Q: What does r²SCAN give for the complex formed by a Sn substitutional and the C interstitial in diamond cubic silicon (Fd-3m) (charge 0, Cs symmetry, local vibrational mode: the highest of 3)?
A: The isotope shift of the harmonic wavenumber (¹³C in place of ¹²C at the defect's C) is -33.9 cm-1.

Q: What does HSE06 + Boltzmann transport with a constant relaxation time give for Nb2Se3 (P21/m) (r2SCAN structure, axes b < a < c) (remark: the same calculation in r2SCAN missed its lab check on Hall coefficients for a constant mean free path; a component's sign depends on the scattering that is assumed; so anisotropic that a polycrystal's value can lie far from the mean)?
A: The ordinary weak-field Hall coefficient at 295 K (negative if electron-like) (averaged over directions) is 2.62 ×10⁻¹⁰ m³/C.

Task: estimate the DD-PBE0 on HSE06 geometries result for the Sn vacancy in rutile tin dioxide (charge -1, spin 1/2, about C1 symmetry, nucleus: Sn with 6 O at 1.92 to 2.25 Å, 3.0 Å from the atom with the most spin) (remark: the state is in doubt).
Answer: net spin on the atom (in its Voronoi cell) -0.002 electrons

Q: What does PBE0-D3(BJ)//ωB97X-D3(BJ) give for the gas-phase ion-pair formation e⁻ + CH2=CF → CH2C⁺ + F⁻ + e⁻ (parent molecule: 1-fluorovinyl radical) (remark: not checked against measurements)?
A: The thermochemical threshold energy at 0 K is 12.11 eV.

Task: estimate the HSE06 ΔSCF on r²SCAN geometries result for a random atom in amorphous form of InGaZnO4 (undefected) (remark: not checked against measurements; a learned potential made the glass).
Answer: core-level Ga 2p binding-energy shift (relative to its element's mean in the defect-free film, mean over 16 sites) 0.06 eV, core-level Ga 2p binding-energy shift (relative to its element's mean in the defect-free film, lowest of 16 sites) -0.28 eV, core-level Ga 2p binding-energy shift (relative to its element's mean in the defect-free film, highest of 16 sites) 0.67 eV, scatter (1σ) of the core-level Ga 2p binding-energy shift (over 16 sites) 0.26 eV, core-level Ga 2p binding-energy shift (relative to its element's mean in the defect-free film, mean over the 8 sites where it's bonded to 4 O) 0.09 eV and core-level Ga 2p binding-energy shift (relative to its element's mean in the defect-free film, mean over the 7 sites where it's bonded to 5 O) 0.01 eV

Q: What does HSE06-D3(BJ)//r²SCAN+rVV10 give for the reaction O-InMe2* + O3 → O-InMe(OOOMe)* (oxidant's insertion; following O-H* + InMe3 → O-InMe2* + CH4; the grafted In is bonded to one O and one OH of the surface) on α-cristobalite SiO2(101) terminated by 4.9 non-geminal single silanol groups per nm² (slab model with a 1.63 nm² lateral cell) (remark: not checked against measurements; one determinant describes ozone poorly; the surface has already gained unpaired spins)?
A: The activation barrier (from the adsorbed state) is 0.07 eV.

Task: estimate the r²SCAN+rVV10 result for polar orthorhombic (Pca21) HfO2 with Ba on 3.12% of the cation sites and compensating vacancies on 1.56% of the O sites ((001) film at +1% biaxial strain, one quasi-random Hf31BaO63 cell).
Answer: effective coordination number of Ba 7.0, mean bond length of Ba 2.600 Å, effective coordination number of Hf 6.6, mean bond length of Hf 2.135 Å, effective coordination number of O 3.3 and mean bond length of O 2.135 Å

Q: What does PBEsol on rescaled r²SCAN geometries give for an isolated 0.76 nm thick (100) slab of rhodium metal (Rh) (Fm-3m) (4 atomic planes, ordered array of 6.9 N adatoms per nm² on the upper surface) (remark: this method missed its lab check on elements' work functions)?
A: The work function (mean of the top and bottom faces) is 5.32 eV.

Q: What does r²SCAN+rVV10 give for the band of the bend of OH bonded to two Al and Hf (the lower in wavenumber of 2 such; 2 modes per cell) at the reacting site after the step O-HfCl3* + H2O → O-HfCl2(OH)* + HCl (earlier: HfCl4 binds at O-H and loses Cl as HCl) on hydroxylated α-Al2O3(0001), with 15.3 bridging OH per nm² (1.4 nm² cell) (remark: such values missed their lab check in r2SCAN+rVV10; the product may have lower forms; less sure, as it couples to atoms that were held)?
A: The harmonic wavenumber (intensity-weighted mean) is 861 cm-1 and the harmonic wavenumber with D in place of H is 677 cm-1.

Task: estimate the rev-vdW-DF2//r²SCAN+rVV10 result for the reaction [C6H6N]* + HfCl4 → Cl* + [C6H6N]HfCl3 at a full inhibitor layer of aniline (bound by aniline → C6H6N* + ½ H2; 4.3 per nm²), less one molecule per cell, on bare NiAl(110) (0.92 nm² cell) (remark: not checked against measurements).
Answer: reaction energy (from the separated reactants to the adsorbed products) -0.81 eV and reaction energy (from the separated reactants to the separated products) 0.20 eV

Task: estimate the r²SCAN+rVV10 result for Mn on the Ga site in zinc-blende gallium antimonide (F-43m).
Answer: distance from the Mn atom to its nearest neighbour, Sb (charge 0) 2.65 Å, displacement of the Mn atom from the lattice site (charge 0) 0.09 Å, distance from the Mn atom to its nearest neighbour, Sb (charge -1) 2.65 Å and displacement of the Mn atom from the lattice site (charge -1) 0.10 Å

Q: What does r²SCAN+rVV10 give for SiH3 adsorbed at the fluorinated (-111) face of monoclinic HfO2, 18.3 F per square nanometre (adsorbed without dissociation, 0.76/nm²) (remark: the surface is metastable, as it has a lower form; a bond of the surface opens)?
A: The deformation energy of the surface is 1.92 eV, the deformation energy of the adsorbate is 0.01 eV, the interaction energy of the deformed adsorbate and surface is -2.85 eV, the nonlocal dispersion term of the adsorption energy is -0.15 eV, the zero-point energy change on adsorption is 0.16 eV and the highest harmonic wavenumber of the adsorbate is 2342 cm-1.